Compound  Symmetry  Case  Functional  Result
MgZnCd5Te7  Cm  at 4 GPa  DFT-HSE06  d_max from Cd to its first coordination shell 2.769 angstrom; ΔV/V0 -7.964 %
Cd2STe  Pmn21  pressure: 1.5 GPa  DFT-HSE06  d_max from Cd to its first coordination shell 2.808 angstrom; ΔV/V0 -2.917 %
Mg2ZnCdTe4  Pm  +2.4% biaxial strain in the (001) plane  DFT-r2SCAN  d_max from Cd to its first coordination shell 2.883 angstrom; out-of-plane strain normal to (001) -2.163 %